First-principles data

Within r2SCAN+rVV10, orthorhombic AuSnTe [Pca21] is found to have a ħω_p (intraband, unscreened) of 3.73 eV, a lowest of the three principal unscreened plasma energies of 3.53 eV, a lowest bulk plasmon energy of 14.91 eV, a solar absorptance of an opaque sample of 42 %, a visible light transmittance of a 10 nm film of 19 % and a bandwidth of hyperbolic dispersion of 0.00 eV. orthorhombic Sr2Pd3Sb3 [Immm] was studied in r2SCAN+rVV10, where its ħω_p (intraband, unscreened) equals 3.44 eV, its lowest of the three principal unscreened plasma energies equals 2.91 eV, its lowest bulk plasmon energy equals 12.77 eV, its solar absorptance of an opaque sample equals 53 %, its visible light transmittance of a 10 nm film equals 41 % and its bandwidth of hyperbolic dispersion equals 0.00 eV. Within r2SCAN, orthorhombic Zr2NiP [Amm2] is found to have a ħω_p (intraband, unscreened) of 3.25 eV, a lowest of the three principal unscreened plasma energies of 2.50 eV, a lowest bulk plasmon energy of 17.87 eV, a solar absorptance of an opaque sample of 47 %, a visible light transmittance of a 10 nm film of 22 % and a bandwidth of hyperbolic dispersion of 0.00 eV. Within r2SCAN, BaPtIn2 [Cmcm] is found to have a ħω_p (intraband, unscreened) of 3.78 eV, a lowest of the three principal unscreened plasma energies of 3.48 eV, a lowest bulk plasmon energy of 10.33 eV, a plasmonic quality factor −ε_1/ε_2 at 633 nm of 0.18, a solar absorptance of an opaque sample of 43 % and a visible light transmittance of a 10 nm film of 30 %.